## LiY2Ti2O5S2 (#71)
DFT-r2SCAN results
net moment: 0.07 μB/atom

## Y5Ga2Sn (#140)
DFT-r2SCAN results
net moment: 0.10 μB/atom

## VO(SO4)·3H2O (#14)
r2SCAN+U+rVV10 results
net moment: 0.06 μB/atom

## ZnFeF5 (#2)
r2SCAN+U results
net moment: 0.00 μB/atom

## Ir2FeGa (#139)
DFT-r2SCAN results
net moment: 1.16 μB/atom

## Np2Ir3Zn (#166)
DFT-r2SCAN results
net moment: 1.21 μB/atom

## Ti5Mn4Fe (P4/mmm)
DFT-r2SCAN results
net moment: 0.39 μB/atom

## NaAg7Cl12 (Im-3)
DFT-r2SCAN results
net moment: 0.14 μB/atom

## Bi2ZnCoO6 (#146)
r2SCAN+U results
net moment: 0.00 μB/atom

## Sr2Ni9Ge (Cmmm)
DFT-r2SCAN results
net moment: 0.24 μB/atom

## Hf6FeSe2 (#189)
DFT-r2SCAN results
net moment: 0.00 μB/atom

## FeNiCu (#44)
DFT-r2SCAN results
net moment: 1.20 μB/atom

## Sc3CuZn (#63)
DFT-r2SCAN results
net moment: 0.00 μB/atom

## LiWF5 (C2/c)
r2SCAN+U results
net moment: 0.00 μB/atom

## Tl2Cu3RhF12 (#12)
r2SCAN+U results
net moment: 0.00 μB/atom

## NbCoAs2 (#62)
DFT-r2SCAN results
net moment: 0.00 μB/atom